Computed values

non-crystalline HfO2 with 6.7 surface OH groups per square nanometer, MoO2Cl2 adsorbed on a full inhibitor layer of butylphosphonic acid (bound by BuPO3H2 + OH* → PC4H10O3* + H2O; 3.3 per nm²), less one molecule per cell,, 1.19 nm² cell, gas at 10 Pa | transition-state theory on r2SCAN+rVV10 (remark: not checked against measurements; one patch of a glass that a learned potential made; with estimated vibrations) | common logarithm of the fraction of sites occupied by the intact molecule at equilibrium at 400 °C, disregarding reactions: -6.2
alpha-quartz O2Si, N dopant on an O site adjacent to a S dopant on an O site, charge -1 | r2SCAN | O Bader charge (one atom, 3.4 Å from the defect center): -1.62 e | average net Bader charge of 2 oxygen atoms at a distance of 3.8 Å from the defect centre: -1.62 e | O Bader charge (one atom, 3.9 Å from the defect center): -1.62 e | O Bader charge (one atom, 4.2 Å from the defect center): -1.62 e | O Bader charge (one atom, 4.4 Å from the defect center): -1.62 e | O Bader charge (one atom, 4.6 Å from the defect center): -1.62 e
non-crystalline In-Ga oxide of metal composition In:Ga = 3:1, O atom (bonded to 3 In and 1 Ga; to 2 In and 1 Ga without the defect; 2.39 Å from the defect) at an O vacancy holding two H (charge 0; as two H on metals; the missing O was bonded to 2 In and 2 Ga; nearest metals Ga at 2.1 Å, In at 2.1 Å, Ga at 2.2 Å, In at 2.5 Å and Ga at 3.3 Å) | r2SCAN (remark: not checked against measurements; a learned potential made the glass; with the core hole its sign may differ) | ΔE_B(O 1s, initial state) with respect to the pristine-film O average: -0.25 eV | initial-state O 1s core-level shift (CLS) from the same atom's binding energy in the pristine structure: -0.08 eV
Cu (Fm-3m), in shear on (111) along [11-2], other stresses relaxed | r2SCAN | relative volume change at 1.4% shear strain: 0.0 % | relative volume change at 3.5% shear strain: 0.0 % | relative volume change at 7% shear strain: 0.1 % | relative volume change at 10.5% shear strain: 0.2 % | relative volume change at 12.2% shear strain: 0.2 % | relative volume change at 14% shear strain: 0.3 %
Ru(0001)-p(2×2)-O (θ = 1/4, hcp sites), C atom (bonded to 3 H and Si; C-Si 1.86 Å; one of 2 alike) of intact adsorbed SiMe3(NEt2), coverage 0.99 per nm² | r2SCAN on r2SCAN+rVV10 geometries | ground-state Bader charge of C: -0.72 e | spread of initial-state C 1s binding-energy shifts over like sites (maximum minus minimum): 0.05 eV
organosilicate glass (SiCOH) in porous form (methyl:Si = 2:3, cell formula Si27C18O45H54), one He atom, at one cell's bottleneck, centred 2.55 Å from the nearest atom of the undisturbed glass, closest contact He to H 2.63 Å, at the transition state | r2SCAN+rVV10 (remark: the glass is a bond-switching model) | Bader atomic charge Q(He): -0.01 e | maximum displacement d_max of any glass atom: 0.08 angstrom | host strain energy: 0.00 eV
polycrystalline CsCl-type RuAl interconnect line with no liner, trench twice as deep as wide, 295 K, diffuse walls, grains as long as the conductor is wide | LAK + a Boltzmann-Landauer line model (remark: not checked against measurements; some of the line model's inputs missed their lab checks; the grain boundaries' resistance may not be converged; a grain boundary is taken without spin, though a magnetic state lies lower; another form of a grain boundary would change it) | R_line per unit length at trench CD = 8 nm: 2600 Ω/μm | R_line per unit length at trench CD = 10 nm: 1410 Ω/μm | R_line per unit length at trench CD = 15 nm: 475 Ω/μm | R_line per unit length at trench CD = 20 nm: 225 Ω/μm | R_line per unit length at trench CD = 50 nm: 23.8 Ω/μm
amorphous InGaZnO4 of low density (4.75 g/cm³), O atom (bonded to 2 Ga and 1 Zn at 1.91 to 2.04 Å), defect-free, quenched sample 5 | r2SCAN with semicore states (remark: such values missed their lab check; a learned potential made the glass) | nuclear quadrupole coupling constant C_Q of ¹⁷O: 3.92 MHz
MoBr4(g) + 2 HCHO(g) → Mo(s) + 2 CO(g) + 4 HBr(g) | RPBE//rev-vdW-DF2 (remark: this method missed its lab check, putting depositions too far uphill) | reaction energy without zero-point or thermal corrections: 1.74 eV | ΔG_rxn (200 °C, each gas at 1 bar): -0.44 eV | ΔG_rxn (300 °C, each gas at 1 bar): -0.82 eV | ΔG_rxn (400 °C, each gas at 1 bar): -1.19 eV
4H-CSi (P63mc), carbon–silicon divacancy, 4H polytype, charge -3, spin 1/2, on the hexagonal site of C and the quasi-cubic site of Si, about Cs symmetry, nucleus: Si with 3 C at 1.90 to 1.95 Å, 3.06 Å from the atom with the most spin, mean of 2 alike | r2SCAN on HSE06 geometries | Voronoi spin population of the atom: 0.097 electrons
the gas-phase reaction RuHF4 → RuF3 + HF | transition-state theory on ωB97M(2)//PBE0-D3(BJ) (remark: not checked against measurements; a lower saddle may have been missed) | base-10 logarithm of the high-pressure limiting rate constant (in s⁻¹) at 200 °C: 6.4 | base-10 logarithm of the high-pressure limiting rate constant (in s⁻¹) at 300 °C: 7.7 | base-10 logarithm of the high-pressure limiting rate constant (in s⁻¹) at 400 °C: 8.6
isolated neutral Sc–Kr diatomic system, lowest electronic state found, relative to the separate atoms | scalar-relativistic LDA (remark: not checked against measurements) | interatomic potential energy U(r) at r = 1.2 Å: 60.87 eV | interatomic potential energy U(r) at r = 1.3 Å: 41.63 eV | interatomic potential energy U(r) at r = 1.4 Å: 28.65 eV | interatomic potential energy U(r) at r = 1.5 Å: 19.70 eV | interatomic potential energy U(r) at r = 1.6 Å: 13.46 eV | interatomic potential energy U(r) at r = 1.8 Å: 6.127 eV
Cr(CO)6 adsorbed on hydroxylated m-ZrO2(-111), 4.5 bridging OH nm⁻², coverage 0.75 per nm², intact | rev-vdW-DF2//r2SCAN+rVV10 (remark: not checked against measurements) | electronic adsorption energy ΔE_ads, exothermic negative: -0.52 eV
SiO2/relaxed Si0.25Ge0.75(001), Ge atom (bonded to 1 H at 1.53 Å, 1 Si at 2.34 Å and 2 Ge at 2.46 to 2.48 Å; 0.5 Å into the Si0.25Ge0.75 from the interface) in a stack | r2SCAN ΔSCF on HSE06 geometries (remark: atoms' shifts narrowly missed their lab check; one small model of the interface; the alloy is an ordered stand-in) | ΔBE(Ge 2p) vs. the Si0.25Ge0.75 interior mean: 0.23 eV
amorphous In-Zn oxide (In:Zn = 1:3), O atom (bonded to 4 Zn; 2.66 Å from the defect) at interstitial H (charge -1; as H on metal; nearest metals Zn at 1.7 Å, In at 1.9 Å, Zn at 2.6 Å, Zn at 2.8 Å and Zn at 3.2 Å) | LAK on r2SCAN geometries (remark: such values missed their lab check; a learned potential made the glass; usually not the lowest form at this charge) | nuclear quadrupole coupling constant C_Q of ¹⁷O: 3.05 MHz
wurtzite AlN with 16.7% Zn and 16.7% Si on the cation sublattice, stress-free, one quasi-random Al32Zn8Si8N48 cell | HSE06 | static dielectric constant perpendicular to c at fixed strain: 8.45 | c-axis static dielectric constant, strain-clamped: 9.64
non-crystalline TiO2 with 4.1 surface OH groups per square nanometer, reaction O-H* + Hf(NMe2)4 → O-Hf(NMe2)3* + HNMe2 (Hf(NMe2)4 = tetrakis(dimethylamido)hafnium) at a full inhibitor layer of trimethoxy(propyl)silane (bound by Si(nPr)(OMe)3 + H* → SiC5H13O2* + CH4O; 2.0 per nm²), 1.46 nm² cell, gas at 10 Pa | transition-state theory on rev-vdW-DF2//r2SCAN+rVV10 (remark: not checked against measurements; from a constrained structure, not a true saddle; one patch of a glass that a learned potential made; other bonds change too; the top may be a constrained point on the way into the layer; with estimated vibrations) | k_B T² d ln k/dT for the reaction from the adsorbed state at 250 °C: 0.70 eV | decadic logarithm of the rate coefficient in s⁻¹ for reaction out of the adsorbed state at 250 °C: 2.5 | common logarithm of the rate coefficient for the reverse process (per second) at 250 °C: 1.3 | log10 of the reactive uptake coefficient at 250 °C: -9.9
the reaction Al(N(CH3)2)2(Me-amd)* → Al(N(CH3)2)(Me-amd)* + N(CH3)2* on Al/Ni-terminated NiAl(110), Me-amd: N,N'-dimethylacetamidinate | harmonic transition-state theory on rev-vdW-DF2 (remark: this method missed its lab check on barriers) | lg(k_fwd/s⁻¹) at 200 °C: 11.8 | lg(k_fwd/s⁻¹) at 300 °C: 12.3 | lg(k_fwd/s⁻¹) at 400 °C: 12.7 | log10 of the reverse rate constant in s⁻¹ at 300 °C, per site at unit coverages: 8.1 | reactive sticking coefficient at 300 °C (log10): 0.0
H-saturated Si(001)-(2×1) surface, reaction GaCH3(g) + H* → GaH(CH3)* (insertion in a surface bond) at a surface Ge atom next to Si, 2.36 nm² cell | transition-state theory on HSE06-D3(BJ)//r2SCAN+rVV10 (remark: not checked against measurements) | base-10 logarithm of the forward reaction rate constant (s⁻¹) from the adsorbed complex at 800 °C: 7.6 | base-10 logarithm of the forward reaction rate constant (s⁻¹) from the adsorbed complex at 1000 °C: 8.3
Ru2Al3 (I4/mmm) | r2SCAN | a: 3.077 angstrom | unit-cell edge length c: 14.277 angstrom
PtSi (Pnma), randomly located oxygen interstitial defects (O_i), 3.0 per 100 lattice sites, atoms at rest, averaged over directions | PBEsol + Kubo-Greenwood (remark: not checked against measurements; the perfect host distorts too; part may come from the host's own distortion; many defects may have changed form on relaxing) | ρ_0: 112 μΩ-cm | specific residual resistivity of the defects ρ_0/c: 37 μΩ cm per % of sites
In-Ga-Zn oxide (amorphous, 2:1:1 metal atomic ratio), In atom (bonded to 7 O at 2.14 to 2.61 Å), defect-free, quenched sample 2 | r2SCAN with semicore states (remark: such values missed their lab check, which had only other elements; a learned potential made the glass) | ¹¹⁵In nuclear quadrupole coupling constant (C_Q): -127 MHz
dissociative ionization of gaseous In(O2CH)2 by electron impact to give In(O2CH), rearranged O2CH⁺ and 2 outgoing electrons | ωB97M-V//ωB97X-D3(BJ) (remark: not checked against measurements) | thermochemical threshold E_th(0 K): 9.67 eV
CN4Si2 (Aea2), P dopant on a Si site, with chemical potentials relative to the elements of -1.09 eV for P and -2.98 eV for Si | r2SCAN with HSE06 band edges (remark: the host itself is unstable; the chemical potentials are unsure; not checked against measurements) | defect formation energy of the +1 charge state for E_F at the valence band edge: -1.87 eV | defect formation energy of the 0 charge state for E_F at the valence band edge: 2.52 eV | defect formation energy of the -1 charge state for E_F at the valence band edge: 5.63 eV | defect formation enthalpy with the Fermi energy at midgap: 1.01 eV